Simulation summary

When a polar orthorhombic ZrO2(111) thin film (space group Pca2_1) with rhodium (111) top and bottom electrodes shorted together (6 cation planes thick, fcc Rh strained to fit the film, abrupt single-domain model, polarization counted from cubic fluorite, planes counted from the interface that the polarization points away from) is calculated with r²SCAN+rVV10 (remark: not checked against measurements), the avg. cation Bader charge, cation plane no. 1 is 2.60 e, the avg. cation Bader charge, cation plane no. 2 is 2.68 e, the avg. cation Bader charge, cation plane no. 3 is 2.68 e, the avg. cation Bader charge, cation plane no. 4 is 2.68 e, the avg. cation Bader charge, cation plane no. 5 is 2.68 e and the avg. cation Bader charge, cation plane no. 6 is 2.54 e. We ran r²SCAN+rVV10 on a short-circuited TiN(111)/Hf0.5Zr0.5O2(001)/TiN(111) capacitor with a polar Pca2_1 film and Ti-terminated electrodes (8 cation planes thick, ordered alloy, rock-salt TiN strained to fit the film, abrupt single-domain model, polarization counted from cubic fluorite, polarized from bottom to top, with one O vacancy between cation planes 1 and 2 from the bottom, on a site that is threefold in the bulk, one per 79 Å², neutral cell, planes counted from the interface that the polarization points away from) (remark: not checked against measurements; the film became distorted at an interface) and found that its avg. cation Bader charge, cation plane no. 1 is 2.02 e, its avg. cation Bader charge, cation plane no. 2 is 2.62 e, its avg. cation Bader charge, cation plane no. 3 is 2.67 e, its avg. cation Bader charge, cation plane no. 4 is 2.67 e, its avg. cation Bader charge, cation plane no. 5 is 2.67 e and its avg. cation Bader charge, cation plane no. 6 is 2.64 e. We ran r²SCAN+rVV10 on a short-circuited TaN(110)/Hf0.5Zr0.5O2(001)/TaN(110) capacitor with a ferroelectric Pca2_1 film (8 cation planes thick, ordered alloy, rock-salt TaN strained to fit the film, abrupt single-domain model, polarization counted from cubic fluorite, planes counted from the interface that the polarization points away from) (remark: not checked against measurements) and found that its avg. cation Bader charge, cation plane no. 1 is 2.57 e, its avg. cation Bader charge, cation plane no. 2 is 2.67 e, its avg. cation Bader charge, cation plane no. 3 is 2.67 e, its avg. cation Bader charge, cation plane no. 4 is 2.67 e, its avg. cation Bader charge, cation plane no. 5 is 2.67 e and its avg. cation Bader charge, cation plane no. 6 is 2.67 e. When a short-circuited V(110)/ZrO2(001)/V(110) capacitor with a polar Pca2_1 film (8 cation planes thick, bcc V strained to fit the film, abrupt single-domain model, polarization counted from cubic fluorite, planes counted from the interface that the polarization points away from) is calculated with r²SCAN+rVV10 (remark: not checked against measurements), the avg. cation Bader charge, cation plane no. 1 is 2.34 e, the avg. cation Bader charge, cation plane no. 2 is 2.68 e, the avg. cation Bader charge, cation plane no. 3 is 2.68 e, the avg. cation Bader charge, cation plane no. 4 is 2.68 e, the avg. cation Bader charge, cation plane no. 5 is 2.68 e and the avg. cation Bader charge, cation plane no. 6 is 2.68 e. When a RuAl(001)/KNbO3(001)/RuAl(001) capacitor (P4mm film, Ru-terminated electrodes) under short-circuit boundary conditions (17 cation planes with NbO2 outermost, RuAl (structure type CsCl) strained to the film's in-plane cell, sharp-interface monodomain model, planes indexed across the film from the tail to the head of P) is calculated with r²SCAN+rVV10 (remark: not checked against measurements; the electrode is strained by up to 5.8%), the avg. cation Bader charge, cation plane no. 1 is 2.53 e, the avg. cation Bader charge, cation plane no. 2 is 0.83 e, the avg. cation Bader charge, cation plane no. 3 is 2.86 e, the avg. cation Bader charge, cation plane no. 4 is 0.83 e, the avg. cation Bader charge, cation plane no. 5 is 2.86 e and the avg. cation Bader charge, cation plane no. 6 is 0.83 e. We ran r²SCAN+rVV10 on (0001)-oriented wurtzite Al0.67Sc0.33N between shorted (001)-oriented platinum electrodes (single-domain ordered alloy film of 8 cation planes, less abundant cation in zigzag chains, atomically sharp contacts to fcc platinum strained to the film, first plane at the interface P points away from) (remark: not checked against measurements; the electrode is strained by up to 5.8%) and found that its avg. cation Bader charge, cation plane no. 1 is 2.22 e, its avg. cation Bader charge, cation plane no. 2 is 2.22 e, its avg. cation Bader charge, cation plane no. 3 is 2.22 e, its avg. cation Bader charge, cation plane no. 4 is 2.22 e, its avg. cation Bader charge, cation plane no. 5 is 2.22 e and its avg. cation Bader charge, cation plane no. 6 is 2.22 e. When a shorted SrRuO3(001)/PbTiO3(001)/SrRuO3(001) MFM stack (tetragonal P4mm ferroelectric, RuO2 electrode termination) (17 cation-containing layers counted from one interface to the other in the polarization direction, PbO facing the electrodes, film at -1% equibiaxial strain, cubic SrRuO3 perovskite strained into registry with it, atomically abrupt, monodomain) is calculated with r²SCAN+rVV10 (remark: not checked against measurements), the avg. cation Bader charge, cation plane no. 1 is 1.46 e, the avg. cation Bader charge, cation plane no. 2 is 2.29 e, the avg. cation Bader charge, cation plane no. 3 is 1.43 e, the avg. cation Bader charge, cation plane no. 4 is 2.30 e, the avg. cation Bader charge, cation plane no. 5 is 1.43 e and the avg. cation Bader charge, cation plane no. 6 is 2.30 e. When a shorted capacitor of monoclinic (P21/c) Hf0.5Zr0.5O2 (001) between Si-ended CoSi2(001) electrodes (8 cation planes thick, ordered alloy, clamped to the polar phase's lattice, twofold axis a along the polar phase's long axis, fluorite-type CoSi2 strained to fit the film, abrupt single-domain model, planes counted from an interface, mean of both sides) is calculated with r²SCAN+rVV10 (remark: not checked against measurements; the electrode is strained by up to 5.1%), the avg. cation Bader charge, cation plane no. 1 is 2.47 e, the avg. cation Bader charge, cation plane no. 2 is 2.66 e, the avg. cation Bader charge, cation plane no. 3 is 2.66 e and the avg. cation Bader charge, cation plane no. 4 is 2.66 e. We ran r²SCAN+rVV10 on a shorted SrIrO3(001)/KNbO3(001)/SrIrO3(001) MFM stack (tetragonal P4mm ferroelectric, SrO electrode termination) (17 cation planes thick, ending in NbO2, cubic perovskite SrIrO3 strained to fit the film, abrupt single-domain model, planes counted from the interface that the polarization points away from) (remark: not checked against measurements) and found that its avg. cation Bader charge, cation plane no. 1 is 2.84 e, its avg. cation Bader charge, cation plane no. 2 is 0.83 e, its avg. cation Bader charge, cation plane no. 3 is 2.86 e, its avg. cation Bader charge, cation plane no. 4 is 0.83 e, its avg. cation Bader charge, cation plane no. 5 is 2.86 e and its avg. cation Bader charge, cation plane no. 6 is 0.83 e. When a short-circuited WN(0001)/HfO2(111)/WN(0001) capacitor with a polar Pca2_1 film and W-terminated electrodes (6 cation monolayers, NiAs-structured WN epitaxially strained to the film, atomically sharp interfaces, single domain, P measured from cubic fluorite, layers counted from the interface P points away from) is calculated with r²SCAN+rVV10 (remark: not checked against measurements; the electrode is strained by up to 5.0%), the avg. cation Bader charge, cation plane no. 1 is 2.52 e, the avg. cation Bader charge, cation plane no. 2 is 2.65 e, the avg. cation Bader charge, cation plane no. 3 is 2.66 e, the avg. cation Bader charge, cation plane no. 4 is 2.66 e, the avg. cation Bader charge, cation plane no. 5 is 2.66 e and the avg. cation Bader charge, cation plane no. 6 is 2.41 e. When a short-circuited W(110)/Hf0.5Zr0.5O2(001)/W(110) capacitor with a polar Pca2_1 film (8 cation planes thick, ordered alloy, bcc W strained to fit the film, abrupt single-domain model, polarization counted from cubic fluorite, with 1/2 O added for each outermost cation at its top interface, polarized toward the top interface, planes counted from the interface that the polarization points away from) is calculated with r²SCAN+rVV10 (remark: not checked against measurements), the avg. cation Bader charge, cation plane no. 1 is 2.44 e, the avg. cation Bader charge, cation plane no. 2 is 2.67 e, the avg. cation Bader charge, cation plane no. 3 is 2.67 e, the avg. cation Bader charge, cation plane no. 4 is 2.67 e, the avg. cation Bader charge, cation plane no. 5 is 2.67 e and the avg. cation Bader charge, cation plane no. 6 is 2.67 e. When a short-circuited Al(110)/Hf0.5Zr0.5O2(001)/Al(110) capacitor with a polar Pca2_1 film (single-domain ordered-alloy slab with 8 cation planes, face-centered cubic aluminum strained to match it, abrupt contacts, P = 0 for cubic fluorite, planes indexed in the direction of P) is calculated with r²SCAN+rVV10 (remark: not checked against measurements; the electrode is strained by up to 6.9%; an electrode reconstructed), the avg. cation Bader charge, cation plane no. 1 is 2.44 e, the avg. cation Bader charge, cation plane no. 2 is 2.67 e, the avg. cation Bader charge, cation plane no. 3 is 2.67 e, the avg. cation Bader charge, cation plane no. 4 is 2.67 e, the avg. cation Bader charge, cation plane no. 5 is 2.67 e and the avg. cation Bader charge, cation plane no. 6 is 2.67 e.